{"compound": "Y₃ScO₆", "space_group": "Ia-3, no. 206", "system": "Mg(Y) defect", "method": "r²SCAN with HSE06 band edges", "remark": "further charges may be stable", "zero-phonon line (ZPL) for electron capture at q = 0 [eV]": 4.20, "Franck–Condon relaxation energy on electron trapping by the 0 charge state [eV]": 1.13, "average phonon energy for electron capture in charge state 0 [meV]": 53, "lower bound on the HR factor for electron capture at charge 0": 21.4, "classical barrier for nonradiative electron capture in the 0 charge state [eV]": 2.09, "peak emission energy Eem for electron capture at charge 0 (if radiative) [eV]": 3.07}
{"compound": "Na₂UO₄", "space_group": "Pbam, no. 55", "system": "V(Na)× defect, Na-rich", "method": "r2SCAN", "defect formation energy [eV]": 4.47}
{"compound": "MnHfSe₃", "space_group": "Ama2, no. 40", "method": "r²SCAN+rVV10", "E_exf per unit area [meV/Å^2]": 16.7, "per-atom exfoliation energy [meV atom⁻¹]": 42, "exfoliation energy from a more stable stacking [meV/Å^2]": 17.8, "ionization potential of the 2D sheet [eV]": 5.97}
{"compound": "SnTa₂O₆", "space_group": "C2/c, no. 15", "system": "Snᵢ defect, in the growth that favours it most", "method": "r²SCAN with HSE06 band edges", "remark": "further charges may be stable", "ΔEf(q = +4) with the Fermi energy at the VBM [eV]": -3.40, "ΔEf(q = +3) with the Fermi energy at the VBM [eV]": -1.98, "ΔEf(q = +2) with the Fermi energy at the VBM [eV]": -0.54}
{"compound": "CaBiO2Cl", "space_group": "P21/m", "system": "Cl migration by the vacancy mechanism, charge: -1, path: the easiest", "method": "HSE06 on a learned potential's paths", "migration barrier [eV]": 0.23}
{"compound": "beta-Cu2P2O7", "space_group": "C2/m", "system": "(11-1) surface, ending in O over O, from the bulk band edges", "method": "HSE06", "ionization potential [eV]": 9.59}
{"compound": "Ti₂Ir₉Zn", "space_group": "P4/mmm, no. 123", "system": "V(Ti)× defect, Ti-rich", "method": "r2SCAN", "ΔEf without atomic relaxation [eV]": 5.83, "Δμ_tot [Bohr magnetons]": 0.0}
{"compound": "baddeleyite-type HfO₂", "system": "nearest-neighbor Lu(Hf)–W(Hf) pair", "method": "HSE06", "remark": "some electrons of W_Hf(-3) may be the host's own", "binding energy Eb (EF at the CBM, isolated defects minus complex) [eV]": -0.56}
{"compound": "BaAg₂GeSe₄", "space_group": "I222, no. 23", "system": "Cr(Ge) defect", "method": "r²SCAN+rVV10 with HSE06 band edges", "number of unpaired spins in charge state 0": 2, "number of unpaired spins in charge state -1": 3, "number of unpaired spins in charge state -2": 4}
{"compound": "HfZrO4", "space_group": "Pc", "system": "Sc on Hf's site next to Ta on Hf's site, an ordered alloy", "method": "HSE06", "net magnetic moment of the defect with charge +1 [Bohr magnetons]": 1, "net magnetic moment of the defect with charge 0 [Bohr magnetons]": 0, "net magnetic moment of the defect with charge -1 [Bohr magnetons]": 1}
{"compound": "bixbyite Y₂O₃", "system": "nearest-neighbor Al(Y)–N(O) pair", "method": "HSE06", "remark": "shallow levels aren't counted", "maximum stable defect charge q [e]": 4, "lowest stable charge state q_min [e]": -1}
{"compound": "Ba₂Mg(BO₃)₂", "space_group": "R-3m, no. 166", "system": "Ba(Mg) defect", "method": "DD-RSH-CAM", "(0/-1) acceptor level above the valence band [eV]": 7.07, "(0/-1) acceptor level below the conduction band [eV]": 1.40, "(-3/-4) transition level above the valence band [eV]": 7.96, "(-3/-4) transition level below the conduction band [eV]": 0.51}